Within r²SCAN, Y2WO6 [P212121] is found to have a mean Bader basin volume V_Bader of Y of 12.4 Å³, a mean Bader basin volume V_Bader of W of 8.8 Å³ and a mean Bader basin volume V_Bader of O of 13.9 Å³.

Within HSE06, monoclinic RbSb2F7 [No. 14] is found to have a calculated minimum direct band gap of 5.67 eV, a calculated electronic band gap E_g with SOC included of 5.62 eV and a calculated min. direct gap (incl. SOC) of 5.62 eV.

Within r2SCAN+U, cubic Ba2BiFeO6 [No. 225] is found to have an average electron effective mass of 0.25 m_e.

Within r2SCAN+rVV10, orthorhombic UIBr2 [No. 63] is found to have an average electron effective mass of 0.52 m_e.

monoclinic HfTi2Ni2Pd2As4 [No. 6] was studied in r²SCAN, where its density of states at the Fermi level with spin-orbit coupling equals 0.13 per eV per atom.

Within r²SCAN, tetragonal UMnGa5 [No. 123] is found to have a formation enthalpy of -0.33 eV atom⁻¹.

Sr2La2CuMnO8 [C2/m] was studied in r2SCAN+U, where its Mn NQCC (absolute value) equals 24.5 MHz and its highest pure quadrupole resonance frequency of manganese equals 7.04 MHz.

Within r2SCAN+rVV10, orthorhombic La4SnBiN [No. 63] is found to have a N 2p projected DOS at the Fermi level (states/eV per N atom) of 0.073.

tetragonal Fe5Ni2Ir [No. 139] was studied in r²SCAN, where its bulk elastic modulus equals 198 GPa.

monoclinic Zn2(SeO4)(TeO3) [No. 4] was studied in r²SCAN, where its mean Bader basin volume V_Bader of Zn equals 9.8 Å³, its mean Bader basin volume V_Bader of Te equals 19.3 Å³, its mean Bader basin volume V_Bader of Se equals 8.2 Å³ and its mean Bader basin volume V_Bader of O equals 14.6 Å³.

orthorhombic Co4AlGe [No. 26] was studied in r²SCAN, where its Co 3d projected DOS at the Fermi level (states/eV per Co atom) equals 0.69, its Al 3p projected DOS at the Fermi level (states/eV per Al atom) equals 0.17, its Ge 4s projected DOS at the Fermi level (states/eV per Ge atom) equals 0.027 and its Ge 4p projected DOS at the Fermi level (states/eV per Ge atom) equals 0.18.

orthorhombic SrCeAg2F8 [No. 47] was studied in r²SCAN, where its principal EFG component V_zz at the Ag site equals 3.40 ×10²¹ V/m², its Ag-site field-gradient asymmetry parameter equals 0.10, its principal EFG component V_zz at the Sr site equals -6.56 ×10²¹ V/m², its Sr-site field-gradient asymmetry parameter equals 0.60, its Sr NQCC (absolute value) equals 48.4 MHz and its highest pure quadrupole resonance frequency of strontium equals 7.83 MHz.

hexagonal Ca2IrZn3 [No. 194] was studied in r²SCAN, where its reflectivity for light of wavelength 450 nm equals 52 %, its reflectivity for light of wavelength 550 nm equals 51 %, its reflectivity for light of wavelength 633 nm equals 63 % and its reflectivity for light of wavelength 650 nm equals 64 %.

hexagonal Ca4OCl6 [No. 186] was studied in r²SCAN, where its mean net atomic charge of Ca from Bader analysis equals 1.61 e, its mean net atomic charge of O from Bader analysis equals -1.47 e and its mean net atomic charge of Cl from Bader analysis equals -0.83 e.

tetragonal CaY2Pt3 [No. 123] was studied in r²SCAN, where its N(E_F) equals 0.46 per eV per atom.

trigonal PaHfMoO6 [No. 163] was studied in r2SCAN+U, where its valence-band separation E_v1 − E_v2 within the VBM spin channel equals 0.12 eV.

Within r²SCAN, orthorhombic Cs3AgPb4 [No. 59] is found to have a distance between the nearest silver and lead atoms of 2.95 Å and a distance between the nearest cesium and silver atoms of 3.72 Å.

Within r2SCAN+rVV10, monoclinic K2AcNpTe4 [No. 10] is found to have an abs(m_spin) on Np (SOC) of 3.74 Bohr magnetons.

Within r²SCAN, AgAu2Zn2 [C2/m] is found to have a small-sphere absorption in water over the 400–700 nm range of 19 μm²/μm³ and a small-sphere absorption in water over the 700–1350 nm range of 1.7 μm²/μm³.

Within r²SCAN, orthorhombic FeIr2 [No. 63] is found to have a mean Bader basin volume V_Bader of Fe of 9.4 Å³ and a mean Bader basin volume V_Bader of Ir of 15.7 Å³.

trigonal NaCdPuCl6 [No. 163] was studied in r2SCAN+rVV10, where its average volume per atom equals 26.9 Å³ per atom.

Within r²SCAN, ScMnCoGe2 [I-4m2] is found to have a formation enthalpy of -0.45 eV atom⁻¹.

Within r2SCAN+U, monoclinic NpV2PoO8 [No. 8] is found to have a magnetisation μ_0M of 0.34 T.

orthorhombic Fr2NaInBi2 [No. 72] was studied in r2SCAN+rVV10, where its convex hull distance ΔE_hull equals 0.0 meV/atom, its D_calc equals 6.66 g/cm^3, its formation energy with SOC equals -0.534 eV atom⁻¹ and its density of states at the Fermi level with spin-orbit coupling equals 0.009 per eV per atom.